First-principles data

[r2SCAN+rVV10] Si(111) bearing one H per top Si atom, following adsorption of 1.7 HCl per nm², in-plane supercell area: 1.15 nm2 (remark: a rebuilt layer, which a real surface needn't reach; from a provisional projection): mean ICOHP in the starting surface of the silicon–silicon back bonds that remain intact, surface Si subsequently bonded to 1 added Cl = -5.55 eV, back-bond strength as mean ICOHP after modification, intact Si–Si bonds of surface Si bonded to 1 added Cl = -5.58 eV
[r2SCAN + spin-orbit coupling + Boltzmann transport with a constant mean free path] Li3Tl (Fm-3m), structure optimized with r2SCAN (remark: not checked against measurements): three-axis average of the transverse orbital MR at a field-mean free path product of 100 T nm = 0.27 %, three-axis average of the transverse orbital MR at a field-mean free path product of 1000 T nm = 16 %, relative resistivity change from orbital motion in a longitudinal magnetic field, averaged over three axes at Bℓ = 100 T nm = 0.16 %, relative resistivity change from orbital motion in a longitudinal magnetic field, averaged over three axes at Bℓ = 1000 T nm = 9.7 %
[transition-state theory on rev-vdW-DF2//r2SCAN+rVV10] methylated amorphous SiO2 with 2.8 × 10¹⁴ Si-CH3/cm² and 1.4 × 10¹⁴ OH/cm² (SiOCH model), bis(ethylcyclopentadienyl)ruthenium adsorbed on a full inhibitor layer of (tert-butyl)(dimethylamino)dimethylsilane (bound by SiMe2(tBu)(NMe2) + H* → SiC6H15* + C2H7N; 0.7 per nm²), 1.45 nm² supercell, gas pressure 10 Pa (remark: not checked against measurements; one patch of a glass that a learned potential made; the slab may have a lower form; with estimated vibrations): log10(equilibrium coverage) of the molecularly adsorbed species at 250 °C, as a fraction of sites and with reactions neglected = -7.9
[r2SCAN ΔSCF on r2SCAN+rVV10 geometries] Ru(0001) with a quarter monolayer of atomic oxygen adsorbed at hcp hollows in a (2×2) arrangement, surface Ru atom (bonded to H and 9 Ru, and to Si of the adsorbate; 1.2 Å below the adsorbate-free surface's top heavy atom) beside reacted SiH2Cl2 (split into ClHSi (on O and Ru), H (on Ru) and Cl (on Ru)), surface concentration Γ = 0.99 nm⁻² (remark: its lab check passed, but had no case like this; other products may be lower): ruthenium 3d5/2 electron binding energy below the Fermi level after calibration against a single experimental peak = 279.75 eV, Ru 3d5/2 BE shift from the substrate signal = -0.24 eV, Ru 3d5/2 BE shift from the substrate line (initial-state part only) = -0.34 eV, final-state term of ΔEB(Ru 3d5/2) relative to the substrate peak = 0.10 eV
[rev-vdW-DF2//r2SCAN+rVV10] pristine MgO(100) surface, reaction Mg* + 2 Htfac(g) → Mg vacancy holding 2 H + Mg(tfac)2(g) (tfac = trifluoroacetylacetonate) at a top Mg atom (originally bonded to 5 O), in-plane supercell area: 1.41 nm2 (remark: r2SCAN+rVV10 missed its lab check on which materials etch): ΔE_rxn per atom removed (overall reaction) = -0.13 eV
[detailed balance with unit sticking on RPBE//rev-vdW-DF2] SiO adsorbed on Al-terminated Al3Ta(110) (remark: the same calculation in rev-vdW-DF2 missed its lab check on binding energies): log10 of the thermal desorption rate constant k_des in s⁻¹ at 200 °C = -0.6, log10 of the thermal desorption rate constant k_des in s⁻¹ at 300 °C = 2.3, log10 of the thermal desorption rate constant k_des in s⁻¹ at 400 °C = 4.4
[HISS] Ge DB backed by three Ge atoms near the Ge(001)/Al2O3 interface, 0.7 Å into the Ge from interface 1, the upper (001) face of Ge against Al2O3, total charge 0, reaction: Ge• + H2O → Ge-OH + H (remark: one path at one site in one model; the released atom ends up bonded, not free; the start is hardly a minimum; not checked against measurements): forward reaction barrier = 0.02 eV, energy change of the reaction (products minus reactants) = -0.78 eV
[r2SCAN+rVV10] amorphous HfO2 with 6.7 OH per nm², after replacing 1.7 OH per nm² by Cl, 1.20 nm² cell (remark: a rebuilt layer, which a real surface needn't reach; one patch of a glass that a learned potential made): VBM position of the slab on the absolute vacuum scale = -6.37 eV, E_CBM − E_vac of the slab = -2.01 eV
[r2SCAN+rVV10] 2H-tungsten disulfide, Ti_W: Bader charge on Ti for defect charge state q = 0 = 1.66 e, Bader charge on Ti for defect charge state q = -1 = 1.64 e, Bader charge on Ti for defect charge state q = -2 = 1.62 e
[PBEsol ΔSCF on r2SCAN+rVV10 geometries] bare (001) surface of C54-TiSi2, surface Ti atom (bonded to H and 7 Si, and to C and Ga of the adsorbate; level with the adsorbate-free surface's top heavy atom) beside reacted GaEt3 (split into C4H10Ga (on Si and Ti) and C2H5 (on Si and Ti)), surface concentration Γ = 0.64 nm⁻² (remark: its lab check passed, but had no case like this; the thin slab distorts; the surface is metastable, as it has a lower form; its calibration, in a metal, may not carry over; other products may be lower): titanium 2p3/2 electron binding energy below the Fermi level after calibration against a single experimental peak = 453.82 eV
[r2SCAN+rVV10] a single Mo adatom on Ta(110) under 3% of biaxial compression (remark: not checked against measurements): hopping diffusion barrier E_hop along the lowest-barrier direction = 0.571 eV
[rev-vdW-DF2] hydroxylated α-Al2O3(0001) surface with 15.3 bridging OH groups per nm², band of the O-H stretch of OH bonded to two Al (the lower in wavenumber of 2 such; one mode per cell) at the reacting site before the step O-H* + MoCl5 → O-MoCl4* + HCl, slab model with a cell area of 1.4 nm² (remark: not checked against measurements): IR band intensity per simulation cell (electric field along the surface normal) = 6.1 km/mol
[DFT (r2SCAN)] In at an Ta site in a-Ta50Si20N30, average over sites (remark: not checked against measurements; a learned potential made the glass; some hops end in hardly any well; sites were chosen for an easy hop of the host's atom): migration barrier into a neighboring Ta vacancy = 0.68 eV, ΔEa vs Ta self-diffusion, vacancy hop (barrier difference − binding) = -1.64 eV
[HSE06 on r2SCAN geometries] non-crystalline InGaZnO4, In atom (neighbours O at 1.99, 2.12 and 2.20 Å; H at 1.81 Å; nearest metal Ga at 3.17 Å; 1.81 Å from the defect) at an O vacancy holding one H (charge +1; as H on metal; the missing O was bonded to 3 In and 1 Zn; nearest metals In at 2.1 Å, In at 2.3 Å, In at 2.4 Å, Zn at 2.4 Å and Zn at 3.0 Å) (remark: such values missed their lab check, which had only other elements; a learned potential made the glass): ¹¹⁵In C_Q = -382 MHz, ηQ = 0.42
[HSE06 on r2SCAN geometries] a-InGaZnO (In:Ga:Zn = 1:3:2), Zn atom (neighbours O at 1.93, 2.05 and 2.08 Å; nearest metal Zn at 2.82 Å; 2.65 Å from the defect) with the most spin in its sphere at an O vacancy holding one H (charge 0; as H on metal; the missing O was bonded to 2 Ga and 1 Zn; nearest metals Ga at 1.8 Å, Ga at 1.9 Å, Zn at 2.6 Å, Ga at 3.5 Å and Zn at 3.6 Å) (remark: a learned potential made the glass; this form is never the stable one in HSE06): local s spin magnetization inside the PAW sphere = 0.095 electrons, spin-up minus spin-down p occupancy of the atom's PAW sphere = 0.061 electrons, d-orbital spin population in the atom's PAW sphere = -0.002 electrons
[ωB97M-V/C-PCM//B3LYP-D4 with no outer waters] the aqueous equilibrium [GeF3(OH)3]²⁻ + HF ⇌ [GeF4(OH)2]²⁻ + H2O (remark: not checked against measurements, and ωB97M-V/SMD's mean absolute error on binding constants is 8.1 log units): log10 equilibrium constant (25 °C) = 10.5